DFT results

- clean rutile TiO2(110), ordered monolayer of the carboxylic acid C8H8O2 (R-COOH → RCOO* + H*, R = benzyl, H* on a surface anion), 2.61 molecules/nm², 1 per cell: rev-vdW-DF2 (remark: this kind of calculation missed its lab check; sensitive to the slab's thickness; such changes were mostly too negative) work function change upon coating (vacuum level shift, no band bending) -1.76 eV
- pristine Ag(111), ordered monolayer of the phosphonic acid C6H6F9O3P (R-PO(OH)2 → RPO3H* + ½ H2, R = 1H,1H,2H,2H-perfluorohexyl), 2.78 molecules/nm², 1 per cell: optB88-vdW on rev-vdW-DF2 geometries (remark: this kind of calculation missed its lab check; such changes were mostly too negative; noisy by about 0.05 eV) work function shift relative to the uncoated surface 1.07 eV
- pristine Ir(111), ordered monolayer of the carboxylic acid C5H10O2 (R-COOH → RCOO* + ½ H2, R = butyl), 4.49 molecules/nm², 2 per cell: rev-vdW-DF2 (remark: this kind of calculation missed its lab check; such changes were mostly too negative) work function shift relative to the uncoated surface -2.13 eV
- pristine Re(0001), ordered monolayer of the amine C18H39N (R-NH2 → RNH2*, R = octadecyl), 5.08 molecules/nm², 1 per cell: r2SCAN+rVV10 on rev-vdW-DF2 geometries (remark: this kind of calculation missed its lab check; such changes were mostly too negative) work function shift relative to the uncoated surface -3.22 eV
- clean rutile SnO2(110), ordered monolayer of the thiol C11H25NS (R-SH → RS* + H*, R = 11-aminoundecyl, H* on a surface anion), 3.11 molecules/nm², 2 per cell: rev-vdW-DF2 (remark: this kind of calculation missed its lab check; sensitive to the slab's thickness; such changes were mostly too negative) work function change upon coating (vacuum level shift, no band bending) -1.24 eV
- pristine Pt(111), ordered monolayer of the phosphonic acid C6H7O3P (R-PO(OH)2 → RPO3* + H2, R = phenyl), 4.28 molecules/nm², 2 per cell: rev-vdW-DF2 (remark: this kind of calculation missed its lab check; such changes were mostly too negative) work function shift relative to the uncoated surface -1.81 eV
- pristine Al(111), ordered monolayer of the thiol C12H23F3S (R-SH → RS* + ½ H2, R = 12,12,12-trifluorododecyl), 4.84 molecules/nm², 1 per cell: r2SCAN+rVV10 on rev-vdW-DF2 geometries (remark: this kind of calculation missed its lab check; such changes were mostly too negative; a thicker slab binds a little more weakly) work function shift relative to the uncoated surface 0.52 eV
- clean NiAl(110), ordered monolayer of the sulfonic acid C18H38O3S (R-SO3H → RSO3* + ½ H2, R = octadecyl), 3.46 molecules/nm², 2 per cell: BEEF-vdW on rev-vdW-DF2 geometries (remark: this kind of calculation missed its lab check; such changes were mostly too negative) work function shift relative to the uncoated surface -0.58 eV
- bare β-Ga2O3(010), ordered monolayer of the amine C18H39N (R-NH2 → RNH2*, R = octadecyl), 4.37 molecules/nm², 3 per cell: r2SCAN+rVV10 on rev-vdW-DF2 geometries (remark: this kind of calculation missed its lab check; such changes were mostly too negative; includes a rearrangement of the surface) work function change upon coating (vacuum level shift, no band bending) -2.46 eV
- pristine Co(0001), ordered monolayer of the alcohol C12H26O (R-OH → RO* + ½ H2, R = dodecyl), 4.76 molecules/nm², 1 per cell: optB88-vdW on rev-vdW-DF2 geometries (remark: this kind of calculation missed its lab check; such changes were mostly too negative; noisy by about 0.05 eV) work function shift relative to the uncoated surface -2.08 eV
- bare hexagonal La2O3(0001), ordered monolayer of the sulfonic acid C6H6O3S (R-SO3H → RSO3* + H*, R = phenyl, H* on a surface anion), 4.99 molecules/nm², 2 per cell: BEEF-vdW on rev-vdW-DF2 geometries (remark: this kind of calculation missed its lab check; such changes were mostly too negative; includes a rearrangement of the surface) work function change upon coating (vacuum level shift, no band bending) -1.24 eV
- Si(110), with one H on each top Si atom, ordered monolayer of the alkene C12H7F17 (Si-H* + R-CH=CH2 → Si-CH2CH2R*, R = 1H,1H,2H,2H-perfluorodecyl), 3.19 molecules per nm², 2 per cell: optB88-vdW on rev-vdW-DF2 geometries (remark: this kind of calculation missed its lab check; such changes were mostly too negative) work function change upon coating (vacuum level shift, no band bending) 0.61 eV
- bare α-Al2O3(1-102), ordered monolayer of the sulfonic acid C18H38O3S (R-SO3H → RSO3* + H*, R = octadecyl, H* on a surface anion), 4.11 molecules per nm², 1 per cell: BEEF-vdW on rev-vdW-DF2 geometries (remark: this kind of calculation missed its lab check; such changes were mostly too negative) work function change upon coating (vacuum level shift, no band bending) -1.06 eV
- bare Au(111), ordered monolayer of the amine C6H7N (R-NH2 → RNH2*, R = phenyl), 3.92 molecules per nm², 2 per cell: optB88-vdW on rev-vdW-DF2 geometries (remark: this kind of calculation missed its lab check; such changes were mostly too negative; noisy by about 0.05 eV; without the herringbone reconstruction; not every molecule is bonded to the surface) work function shift relative to the uncoated surface -1.34 eV
- bare tetragonal SrTiO3(001), SrO-ended, ordered monolayer of the thiol C8H18S (R-SH → RS* + H*, R = octyl, H* on a surface anion), 3.3 molecules/nm², 1 per cell: rev-vdW-DF2 (remark: this kind of calculation missed its lab check; such changes were mostly too negative) work function change upon coating (vacuum level shift, no band bending) 2.40 eV
- pristine Cu(110), ordered monolayer of the carboxylic acid C5H10O2 (R-COOH → RCOO* + ½ H2, R = butyl), 3.72 molecules/nm², 1 per cell: BEEF-vdW on rev-vdW-DF2 geometries (remark: this kind of calculation missed its lab check; such changes were mostly too negative; a thicker slab binds a little more weakly) work function shift relative to the uncoated surface -0.14 eV